Cu self-diffusion along the Σ27 (115)[1-10] symmetric tilt grain boundary in fcc Cu by r²SCAN (remark: this method missed its lab check) → activation energy including any defect formation (along [1-10]) 1.22 eV, activation energy including any defect formation (along [55-2]) 1.53 eV